{"compound": "gaseous CdH2⁻", "system": "doublet, anion of: cadmium dihydride", "method": "ωB97X-D3(BJ)", "remark": "the ion is at best metastable", "Hirshfeld partial charge on cadmium [e]": -0.46, "net charge on each H atom from Hirshfeld population analysis [e]": -0.27, "Hirshfeld spin population ρ_spin(Cd)": 0.87, "unpaired spin population on each hydrogen from Hirshfeld analysis": 0.07}